First-principles data

| Compound | Space group | Method | Remark | Current spin polarization along the optimal direction [%] | Maximal altermagnetic spin-splitting energy [eV] | Mean altermagnetic spin-splitting energy ⟨ΔE⟩ [eV] |
|---|---|---|---|---|---|---|
| Lu2Mn2O7 | Fd-3m | r2SCAN meta-GGA | not an altermagnet | 0.00 | 0.00 | 0.000 |